Simulation summary

Task: estimate the r2SCAN result for the (001) surface of Ni4Pb3Sn (Pmmn) (remark: on (001), nearest to Ni).
Answer: barrier to splitting adsorbed H2O in r2SCAN 0.85 eV, barrier to splitting gaseous H2O in r2SCAN 0.62 eV and transition-state energy for splitting H2O in r2SCAN 0.617 eV

Q: What does PBEsol give for YbTh31 (Pm-3m, no. 221)?
A: The shear modulus is 43 GPa and the Young's modulus is 105 GPa.

Task: estimate the r2SCAN result for the (013) surface plane of Ti3MnB4 (Pmmm, no. 47).
Answer: work function 4.44 eV

Task: estimate the r2SCAN result for the (100) surface plane of Tb3Al (Pm-3m, no. 221).
Answer: surface energy 1.06 J/m2

Task: estimate the the study of a defect in HSE06 (with r2SCAN's lattice and size correction) result for Sb on the Sn site (Sb_Sn) in SnSiO3 (P2/c, no. 13).
Answer: defect's donor level by HSE06, below the conduction-band bottom 0.79 eV, defect's acceptor level by HSE06, above the valence-band top 2.68 eV and defect's deepest level by HSE06, from the nearer band edge 0.79 eV

Q: What does r2SCAN give for the (10-10) surface plane of GdGa3 (P63/mmc, no. 194)?
A: The surface energy is 1.04 J/m2.

Q: What does r2SCAN give for the (210) surface of Y2InGe2 (P4/mbm)?
A: The surface energy is 0.85 J/m2.

Q: What does r2SCAN+rVV10 give for Ru11ReO48 (P1, no. 1)?
A: The volume is 14.4 Å³/atom.

Q: What does r2SCAN give for CaThN2 (R-3m)?
A: The formation energy is -1.63 eV/atom.

Q: What does r2SCAN give for the (10-11) surface plane of HfReSi (P-62m, no. 189)?
A: The surface energy is 3.02 J/m2.

Task: estimate the r2SCAN result for a neutral Ir vacancy defect (Vac_Ir) in MnP-type iridium monosilicide (Ir-rich limit).
Answer: formation energy 1.77 eV

Q: What does r2SCAN give for Fe13Ge2 (C2/m) (elements: metals)?
A: The energy of the cheapest swap of two unlike atoms is 0.18 eV.

Task: estimate the r2SCAN result for CuHg2GaS4 (I-4, no. 82).
Answer: electronic permittivity by r2SCAN 10.82

Task: estimate the r2SCAN result for the (11-20) surface of Mg7Ag2 (P-3m1) (remark: on (11−20), next to Ag and Mg).
Answer: barrier to splitting gaseous H2 in r2SCAN 0.75 eV, energy of H2's fragments side by side in r2SCAN -0.03 eV and transition-state energy for splitting H2 in r2SCAN 0.75 eV

Q: What does r2SCAN give for Ti5Sn2C3 (R-3m, no. 166)?
A: The net magnetic moment is 0.00 μB/atom.

Task: estimate the G0W0 with spin-orbit coupling result for ZnIn2SnO6 (R3, no. 146).
Answer: calculated band gap 3.32 eV

Q: What does r2SCAN give for the (100) surface of In4GeS4 (Pa-3)?
A: The surface energy is 0.61 J/m2.

Task: estimate the r2SCAN result for pyrochlore Hg2Ni2SF6.
Answer: formation energy -1.78 eV/atom

Q: What does r2SCAN give for Sr24Nb15O60(SeO4) (R3m, no. 160)?
A: The formation energy is -3.06 eV/atom.

Task: estimate the r2SCAN result for the (100) surface of Mg2SnS4 (Pnma).
Answer: surface energy 0.45 J/m2

Task: estimate the r2SCAN+rVV10 result for a neutral Te vacancy in Ag2InAlTe4 (I-4) (Te-rich).
Answer: formation energy 2.44 eV

Q: What does the study of a defect (r2SCAN+rVV10, against HSE06's band edges) give for interstitial Mg (Mg_i) in lead sulfide (Cmcm, no. 63)?
A: The defect's formation energy in mid-gap, under the growth that favours it is 1.11 eV.

Task: estimate the r2SCAN+rVV10 result for GaSiO3 (I41/a, no. 88).
Answer: formation energy -2.41 eV/atom

Task: estimate the r2SCAN result for Ca3Al2P4 (C2/c, no. 15).
Answer: shear modulus 39 GPa and Young's modulus 98 GPa

Task: estimate the r2SCAN result for OsRh36Sn23 (R3, no. 146) (remark: the magnetic order is undecided).
Answer: net magnetic moment 0.04 μB/atom

Q: What does a learned potential, on slabs that it relaxed and DFT didn't give for farringtonite Mg3(PO4)2 (P21/c)?
A: The mean surface energy of the equilibrium shape, from slabs that a learned potential relaxed and DFT didn't is 0.96 J/m², the share of the equilibrium shape on its main form of face, from slabs that a learned potential relaxed and DFT didn't is 45 %, the flatness of the equilibrium shape, from slabs that a learned potential relaxed and DFT didn't is 1, the elongation of the equilibrium shape, from slabs that a learned potential relaxed and DFT didn't is 1.351 and the sphericity of the equilibrium shape, from slabs that a learned potential relaxed and DFT didn't is 0.91.

Task: estimate the r2SCAN result for a neutral S vacancy defect (Vac_S) in ordered Sr0.5Ca0.5S (P4/mmm, no. 123).
Answer: change of the net moment by a vacancy 0.00 μB

Task: estimate the r2SCAN+rVV10 result for Sr5Mn5O13 (P4/m).
Answer: formation energy -2.70 eV/atom

Task: estimate the r2SCAN result for BaCu3Si2 (Cmcm, no. 63).
Answer: formation energy -0.24 eV/atom

Q: What does r2SCAN give for Mn2Co3Al (P-3m1, no. 164) (elements: metals)?
A: The energy of the cheapest swap of two unlike atoms is 0.05 eV.

Task: estimate the r2SCAN+rVV10 result for La3Pd2Cu3 (P-62m).
Answer: net magnetic moment 0.00 μB/atom

Q: What does PBEsol give for the (001) surface plane of V6Si5 (Ibam, no. 72)?
A: The work function is 3.94 eV.